DFT results

With r2SCAN meta-GGA, we obtain for Au2MgS4 [I41/a, no. 88] a formation energy of -0.52 eV per atom.